V$_{2}$Mo$_{13}$ (P-1), (001) face, slab thickness = 12.7 Å
functional: HSE06
work function: 3.73 eV

RhO2 (Pa-3), (001) surface, 14.4 Å film
functional: r2SCAN
work function: 5.80 eV

Pd$_{2}$AuBi$_{4}$ (R-3m), (10-11) face, slab thickness = 11.8 Å
functional: HSE06
work function: 4.17 eV

PdCu$_{2}$Sn$_{2}$ (P-6m2), (11-20) face, slab thickness = 6.6 Å
functional: r2SCAN+SOC
work function: 4.63 eV

Ta5Ni8 (R-3m), (10-11) surface, 4.1 Å film
functional: vdW-DF3-opt2
work function: 4.87 eV

Ta$_{4}$WC$_{5}$, (100) film, parent-cubic {211} orientation, with a thickness of about 14 Å
functional: mBEEF
work function: 4.27 eV

full-Heusler MgPd$_{2}$Sb, (110) face, slab thickness = 4.6 Å
functional: HSE06
work function: 4.05 eV

Mg$_{2}$IrSi$_{2}$ (P4/mbm), (100) face, slab thickness = 15.5 Å
functional: HSE12s+SOC
work function: 4.12 eV

MgPd$_{2}$ (Pnma), (001) face, slab thickness = 12.2 Å
functional: LDA
remark: doubtful
work function: 4.20 eV

BaNi$_{3}$P$_{2}$ (C2/m), (100) face, slab thickness = 13.2 Å
functional: r2SCAN+rVV10
work function: 3.31 eV

Sc$_{2}$Se (P6$_{3}$/mmc), (10-10) face, slab thickness = 9.2 Å
functional: r2SCAN
work function: 2.77 eV

Ta$_{5}$Nb$_{6}$Pd (Immm), (001) face, slab thickness = 6.9 Å
functional: HSE06
work function: 4.63 eV